Relaxed structures from a DFT study of the reaction Si2H6* + Br* → SiH3SiH2* + HBr* on Si-terminated NbSi2(10-12) precovered with 6.5 Br per nm²

They can include metastable forms and reference structures, such as a clean host or a free molecule. Learned potentials proposed many of the starting structures, and made any amorphous part.

A slab (Br10Nb27Si60), relaxed in rev-vdW-DF2 with the first 45 atoms held:
97
Lattice="14.3393 0 0 -4.658 10.7008 0 0 0 25" pbc="T T F"
Si 10.837 1.617 6
Si 6.56 2.243 6.037
Si -0.275 5.184 6
Si 9.787 5.81 6.037
Si 2.952 8.751 6
Si -1.325 9.377 6.037
Si 13.782 0.504 6.487
Si 2.67 4.071 6.487
Si 5.897 7.638 6.487
Nb 8.364 0.541 6.881
Si 4.105 1.081 6.863
Nb 11.592 4.108 6.881
Si 7.332 4.648 6.863
Nb 0.479 7.674 6.881
Si 10.559 8.215 6.863
Nb 0.284 2.986 7.313
Nb 3.511 6.553 7.313
Nb 6.738 10.12 7.313
Nb 1.702 0.082 7.744
Nb 4.929 3.648 7.744
Nb 8.156 7.215 7.744
Si 9.119 3.031 7.763
Si -1.993 6.598 7.763
Si 1.234 10.165 7.763
Si 12.238 1.901 8.138
Si 1.126 5.468 8.138
Si 4.353 9.035 8.138
Si 6.803 2.023 8.588
Si 2.526 2.649 8.626
Si 10.03 5.59 8.588
Si 5.753 6.216 8.626
Si -1.082 9.157 8.588
Si 8.981 9.783 8.626
Si 9.748 0.911 9.076
Si -1.364 4.478 9.076
Si 1.863 8.045 9.076
Nb 4.331 0.947 9.47
Si 0.071 1.487 9.451
Nb 7.558 4.514 9.47
Si 3.298 5.054 9.451
Nb 10.785 8.081 9.47
Si 6.525 8.621 9.451
Nb 10.589 3.393 9.901
Nb -0.523 6.96 9.901
Nb 2.704 10.526 9.901
Nb 12.012 0.504 10.34
Si 5.102 3.465 10.313
Nb 0.897 4.077 10.304
Nb 4.12 7.632 10.309
Si -2.804 10.551 10.3
Si 8.312 7.017 10.359
Si 8.19 2.304 10.669
Si 11.455 5.853 10.718
Si 0.333 9.409 10.688
Si 12.865 3.116 11.133
Si 1.742 6.616 11.138
Si 2.706 2.443 11.195
Si 5.979 6.045 11.276
Si 9.139 9.549 11.277
Si 4.944 10.197 11.25
Si 5.769 1.329 11.585
Si 8.959 4.886 11.767
Si -2.142 8.436 11.768
Nb 0.356 1.427 11.994
Nb 6.73 8.511 12.011
Si 10.273 1.883 12.071
Nb 3.553 4.952 12.097
Si -0.644 5.47 12.171
Si 2.463 9.023 12.157
Nb 3.395 0.195 12.332
Nb 6.54 3.782 12.414
Nb 9.881 7.309 12.418
Nb 7.911 0.851 12.81
Nb 11.256 4.335 12.844
Si 1.197 3.945 12.903
Si 4.27 7.508 12.916
Nb 0.125 8.037 12.864
Si 12.36 1.231 12.961
Si 4.236 2.476 13.083
Si -3.603 9.91 13.085
Si 7.506 6.33 13.285
Si 8.792 3.147 13.567
Si 0.993 10.49 13.646
Si 1.94 6.346 13.741
Si -2.1 6.617 13.721
Si -0.869 3.207 13.911
Si 4.414 9.619 14.055
Br 7.054 10.01 14.363
Br 4.87 4.339 14.533
Br 10.08 8.611 14.921
Br 10.11 3.917 15.321
Br 0.379 9.009 15.454
Br 7.283 6.397 15.587
Br 2.125 5.837 15.967
Br -1.757 6.328 15.989
Br -0.479 2.576 16.062
Br 4.232 9.053 16.252
